First-principles data

* CaCuP in P63/mmc: LDA density of states within about 0.4 eV of the Fermi energy 0.200 states/eV per atom
* RuRhAgAl in F-43m, Fe substituting for Ru, 1 in 8: LAK density of states within about 0.4 eV of the Fermi energy 0.831 states/eV per atom, spin polarization ratio near the Fermi energy -28.70 %, net magnetic moment of the simulation cell (spin only) 9.676 μ_B, largest atomic spin magnetic moment 3.336 μ_B
* PdPtSi2 in Pmn21, orthorhombic, neutral antisite Si on the Pt sublattice, biaxial ε_∥ = +1.6%, (001) plane in the ordered lattice's basis, cell size 32 atoms: LDA density of states within about 0.4 eV of the Fermi energy 0.290 states/eV per atom
* Sb2SeTe2, neutral antisite Sb on the Se sublattice in a sheet, 35-atom host supercell: PBEsol (remark: doubtful) workfunction 5.18 eV
* InSb3Te6 in Pm, monoclinic: PBE+D3(BJ) enthalpy of formation -0.16 eV per atom
* Ta2PdS4Se2, isolated sheet: r2SCAN (remark: doubtful) workfunction 5.36 eV
* SnGeH, sheet: r²SCAN+rVV10 CBM depth below vacuum 4.70 eV
* ReMoS4 in Pmma, orthorhombic, isolated sheet, layer number N = 1: r2SCAN density of states within about 0.2 eV of the Fermi energy 0.483 states/eV per atom
* Ag3Pd in P-6m2, hexagonal: PBEsol density of states within about 0.2 eV of the Fermi energy 0.364 states/eV per atom, average Fermi velocity 8.600 10⁵ m/s
* B2 CoAl in Pm-3m: PW91 (remark: doubtful: the average over energy may be far from the value at the Fermi level itself, and can even change the other way) density of states within about 0.4 eV of the Fermi energy 0.441 states/eV per atom
* wulfenite (PbMoO4) in I41/a, (001) surface, 9.0 Å film: PBE (remark: doubtful: it includes the strain energy of another functional's geometry) surface energy γ 0.24 J m-2
* ordered AlP0.4As0.6 in R3m, rhombohedral: r2SCAN electron band mass 0.33 m_0